Calculated properties

DFT (r2SCAN) gives hexagonal PuNiGa (P6̄2m) a ρ_calc of 11.7 g/cm³. DFT (r2SCAN) predicts that La6GeSi2 (Immm) has an electron occupation of the 5d subshell per lanthanum atom of 2.2, a La 5d-band center vs. EF (occupied states) of -1.43 eV, an electron occupation of the 4f subshell per lanthanum atom of 0.1, a La 4f-band center vs. EF (occupied states) of -1.18 eV, an electron occupation of the 4s subshell per germanium atom of 1.4 and a Ge 4s-band center vs. EF (occupied states) of -7.92 eV. DFT (r2SCAN) predicts that orthorhombic TiNb₂Ge (Cmcm) has a density of electronic states at εF of 0.64 per eV per atom. DFT (r2SCAN) predicts that trigonal LiPuCo₂P₂ (P3̄m1) has a dNN(Co–P) of 2.23 Å, a dNN(Li–Co) of 2.35 Å and a dNN(Pu–P) of 2.87 Å.